Calculated properties

Compound & Case & Functional & Remark & Result \\
\hline
low-density a-InGaZnO4 (ρ = 5.53 g/cm³) & Zn atom (bonded to 5 O; 3.31 Å from the defect) at an O vacancy holding one H (charge +1; as H on metal; the missing O was bonded to 3 In and 1 Zn; nearest metals In at 1.8 Å, In at 2.5 Å, In at 2.8 Å, In at 2.9 Å and Zn at 3.0 Å) & HSE06 on r2SCAN geometries & such values missed their lab check; a learned potential made the glass & quadrupole coupling C_Q of ⁶⁷Zn 20.8 MHz \\
amorphous phase of In-Ga-Zn-O with 1:1:2 cation stoichiometry & Zn atom (bonded to 4 O at 1.89 to 2.13 Å), quenched structure 3, no defects & LAK on r2SCAN geometries & such values missed their lab check; a learned potential made the glass & quadrupole coupling C_Q of ⁶⁷Zn 25.1 MHz \\
amorphous Ga-Zn oxide (Ga:Zn = 1:1) & Zn atom (neighbours O at 1.92, 1.95 and 1.96 Å; H at 1.63 Å; nearest metal Zn at 2.99 Å; 1.63 Å from the defect) at an O vacancy holding two H (charge +2; as one H on metal and a hydroxyl; the missing O was bonded to 2 Ga and 1 Zn; nearest metals Ga at 1.7 Å, Ga at 2.1 Å, Zn at 2.2 Å, Zn at 3.3 Å and Zn at 3.5 Å) & HSE06 on r2SCAN geometries & such values missed their lab check; a learned potential made the glass & quadrupole coupling C_Q of ⁶⁷Zn 19.7 MHz; field-gradient asymmetry η 0.72 \\
amorphous phase of In-Ga-Zn-O with 1:3:6 cation stoichiometry & Zn atom (bonded to 4 O at 1.92 to 2.07 Å), quenched structure 4, no defects & r2SCAN with semicore states & such values missed their lab check; a learned potential made the glass & quadrupole coupling C_Q of ⁶⁷Zn 20.2 MHz \\
amorphous In-Zn oxide (In:Zn = 1:3) & Zn atom (bonded to 4 O; 2.64 Å from the defect) (the higher in coupling of 2 such) at interstitial H (charge +1; as a hydroxyl; nearest metals Zn at 2.5 Å, Zn at 2.5 Å, Zn at 2.6 Å, Zn at 2.6 Å and Zn at 2.6 Å) & HSE06 on r2SCAN geometries & such values missed their lab check; a learned potential made the glass; includes a lasting rearrangement of the glass & quadrupole coupling C_Q of ⁶⁷Zn 19.2 MHz \\
amorphous In-Ga-Zn oxide (In:Ga:Zn = 2:1:2) & Zn atom (bonded to 4 O; 2.83 Å from the defect) at interstitial H (charge -1; as H on metal; nearest metals Zn at 1.6 Å, In at 2.0 Å, Zn at 2.8 Å, Zn at 3.5 Å and Zn at 3.6 Å) & DFT-r2SCAN & such values missed their lab check; a learned potential made the glass; usually not the lowest form at this charge & quadrupole coupling C_Q of ⁶⁷Zn 37.6 MHz; field-gradient asymmetry η 0.06 \\
amorphous phase of In-Ga-Zn-O with 2:1:3 cation stoichiometry & Zn atom (bonded to 4 O; 3.47 Å from the defect) at an O vacancy (charge +2; the missing O was bonded to 2 In, 1 Ga and 1 Zn; nearest metals In at 2.4 Å, In at 2.5 Å, Zn at 2.6 Å, Ga at 2.8 Å and Zn at 2.9 Å) & DFT-r2SCAN & such values missed their lab check; a learned potential made the glass & quadrupole coupling C_Q of ⁶⁷Zn -8.8 MHz; field-gradient asymmetry η 0.52 \\
amorphous In-Ga-Zn oxide (In:Ga:Zn = 3:1:2) & Zn atom (bonded to 5 O at 2.00 to 2.19 Å), defect-free, quenched sample 4 & HSE06 on r2SCAN geometries & such values missed their lab check; a learned potential made the glass & quadrupole coupling C_Q of ⁶⁷Zn 13.7 MHz \\
amorphous In-Ga-Zn oxide (In:Ga:Zn = 2:1:1) & Zn atom (bonded to 5 O at 2.00 to 2.21 Å), defect-free, quenched sample 6 & r2SCAN with semicore states & such values missed their lab check; a learned potential made the glass; the sign means little, as η is near 1 & quadrupole coupling C_Q of ⁶⁷Zn -17.5 MHz \\
amorphous gallium zinc oxide with an atomic Ga:Zn ratio of 1:5 & Zn atom (bonded to 4 O; 3.73 Å from the defect) at an O vacancy holding one H (charge +1; as H on metal; the missing O was bonded to 2 Ga and 1 Zn; nearest metals Ga at 1.7 Å, Zn at 1.8 Å, Ga at 3.0 Å, Zn at 3.5 Å and Zn at 3.5 Å) & LAK on r2SCAN geometries & such values missed their lab check; a learned potential made the glass; includes a lasting rearrangement of the glass & quadrupole coupling C_Q of ⁶⁷Zn -17.6 MHz \\
amorphous indium zinc oxide with an atomic In:Zn ratio of 2:1 & Zn atom (bonded to 4 O; 3.77 Å from the defect) at interstitial H (charge -1; as H on metal; nearest metals Zn at 1.6 Å, Zn at 1.7 Å, In at 3.0 Å, Zn at 3.3 Å and In at 3.4 Å) & HSE06 on r2SCAN geometries & such values missed their lab check; a learned potential made the glass; usually not the lowest form at this charge & quadrupole coupling C_Q of ⁶⁷Zn 18.6 MHz \\
amorphous phase of In-Ga-Zn-O with 2:2:1 cation stoichiometry & Zn atom (bonded to 4 O at 1.95 to 2.04 Å), quenched structure 4, no defects & DFT-r2SCAN & such values missed their lab check; a learned potential made the glass & quadrupole coupling C_Q of ⁶⁷Zn -4.4 MHz; field-gradient asymmetry η 0.81 \\